Relaxed structures from a DFT study of P on N's site next to P on N's site in GaN (P63mc)

They can include metastable forms, forms that only their symmetry keeps from distorting, and reference structures, such as a clean host or a free molecule. Many lattices were held, and may come from another functional. Learned potentials proposed many of the starting structures, and made any amorphous part.

A supercell with the defect (78 Ga, 76 N and 2 P atoms, charge +1, net moment 1 μB), relaxed in HSE06:
156
Lattice="11.1438 -2.7574 5.1846 -1.592 -8.2721 10.3692 6.3679 -5.5148 -10.3692" pbc="T T T"
N 7.954 -6.44 -8.422
Ga 6.356 -7.353 -7.791
N 9.558 -7.365 -5.866
N 12.751 -7.355 -5.821
N 6.361 -7.341 -5.845
N 4.75 -4.594 -5.837
Ga 7.967 -6.458 -5.255
Ga 6.384 -9.162 -5.185
Ga 9.561 -9.182 -5.181
Ga 11.141 -6.46 -5.245
Ga 4.782 -6.426 -5.188
N 7.969 -6.471 -3.313
N 11.133 -6.472 -3.305
N 6.331 -3.651 -3.308
N 6.374 -9.185 -3.231
N 9.553 -9.201 -3.233
N 12.735 -9.192 -3.224
N 15.911 -9.191 -3.236
N 4.788 -6.429 -3.229
N 3.176 -3.675 -3.223
Ga 7.972 -4.582 -2.924
Ga 4.783 -10.093 -2.588
Ga 7.961 -10.109 -2.593
Ga 11.147 -10.114 -2.594
Ga 14.328 -10.111 -2.591
Ga 9.55 -7.363 -2.603
Ga 12.717 -7.355 -2.59
Ga 15.898 -7.356 -2.601
Ga 6.383 -7.347 -2.6
Ga 4.782 -4.59 -2.607
P 8.053 -4.619 -0.686
P 11.061 -4.62 -0.68
N 6.348 -12.874 -0.615
N 4.757 -10.127 -0.639
N 7.933 -10.149 -0.64
N 11.164 -10.139 -0.642
N 14.351 -10.119 -0.64
N 9.548 -7.514 -0.641
N 6.348 -7.407 -0.639
N 12.75 -7.411 -0.63
N 3.193 -7.348 -0.634
N 4.747 -4.591 -0.643
N 3.18 -1.842 -0.621
Ga 7.939 -11.966 0.007
Ga 11.142 -11.953 -0.002
Ga 4.768 -11.946 0.031
Ga 14.341 -11.941 -0.001
Ga 9.55 -9.31 0
Ga 3.184 -9.186 0.002
Ga 6.34 -9.235 -0.005
Ga 12.763 -9.241 0.002
Ga 4.787 -6.437 0.009
Ga 14.31 -6.435 0.007
Ga 3.152 -3.681 0.01
Ga 1.578 -0.927 0.002
Ga 7.975 -6.701 0.112
Ga 11.122 -6.704 0.113
Ga 6.188 -3.549 0.092
N 9.554 -14.706 1.949
N 11.148 -11.949 1.949
N 6.359 -9.192 1.943
N 9.557 -9.21 1.949
N 7.953 -11.952 1.958
N 4.763 -11.945 1.971
N 14.337 -11.944 1.952
N 3.18 -9.186 1.954
N 12.748 -9.201 1.955
N 7.964 -6.483 2.031
N 11.136 -6.483 2.032
N 1.596 -6.43 1.96
N 4.781 -6.432 1.962
N 3.183 -3.685 1.952
N 6.34 -3.663 2.005
N 9.55 -3.614 2.135
Ga 6.354 -12.876 2.571
Ga 9.558 -12.867 2.571
Ga 12.744 -12.853 2.586
Ga 4.77 -10.103 2.584
Ga 7.953 -10.101 2.567
Ga 11.152 -10.111 2.586
Ga 14.342 -10.11 2.598
Ga 6.346 -7.372 2.63
Ga 12.754 -7.376 2.624
Ga 3.184 -7.35 2.595
Ga 1.589 -4.592 2.596
Ga 4.756 -4.605 2.624
Ga 7.937 -4.614 2.616
Ga 11.162 -4.614 2.615
Ga 3.182 -1.845 2.564
Ga 6.373 -1.818 2.614
Ga 9.55 -7.398 2.665
N 6.353 -12.869 4.521
N 9.569 -12.87 4.521
N 12.75 -12.867 4.532
N 4.789 -10.092 4.53
N 7.964 -10.069 4.503
N 11.15 -10.093 4.532
N 1.604 -4.567 4.546
N 14.315 -15.606 4.616
N 1.626 -10.099 4.552
N 6.36 -7.355 4.571
N 9.548 -7.363 4.593
N 12.729 -7.362 4.564
N 3.191 -7.343 4.55
N 4.777 -4.596 4.564
N 7.95 -4.607 4.561
N 11.14 -4.608 4.56
Ga 7.96 -11.911 5.043
Ga 4.742 -11.933 5.117
Ga 11.173 -11.929 5.125
Ga 12.719 -14.687 5.215
Ga 3.223 -9.177 5.19
Ga 6.376 -9.19 5.19
Ga 9.558 -9.2 5.198
Ga 12.743 -9.196 5.195
Ga 1.629 -6.384 5.191
Ga 4.779 -6.431 5.2
Ga 7.953 -6.44 5.204
Ga 11.14 -6.442 5.2
Ga 6.369 -3.678 5.195
Ga 9.543 -3.682 5.184
N 7.961 -11.881 6.962
N 11.178 -11.922 7.067
N 3.186 -9.186 7.142
N 6.369 -9.19 7.145
N 1.591 -6.431 7.142
N 4.773 -6.438 7.146
N 11.145 -6.435 7.144
N 12.712 -14.693 7.161
N 9.559 -9.192 7.151
N 7.959 -6.436 7.151
Ga 9.54 -12.854 7.452
Ga 12.729 -12.854 7.775
Ga 1.614 -10.119 7.804
Ga 4.778 -10.109 7.768
Ga 7.964 -10.104 7.765
Ga 11.151 -10.107 7.775
Ga 0.002 -7.328 7.814
Ga 3.182 -7.348 7.78
Ga 6.367 -7.348 7.779
Ga 9.555 -7.348 7.779
N 4.747 -10.051 9.731
N 11.181 -10.047 9.738
N 7.967 -9.932 9.73
N 3.17 -7.337 9.732
N 6.366 -7.316 9.729
N 9.576 -7.309 9.73
Ga 3.154 -9.154 10.372
Ga 6.333 -9.117 10.377
Ga 9.599 -9.11 10.384
Ga 11.329 -11.813 10.472
Ga 7.964 -11.558 10.66
N 6.37 -9.183 12.33
N 9.554 -9.182 12.34
N 11.17 -11.931 12.385
Ga 7.96 -10.029 13.071
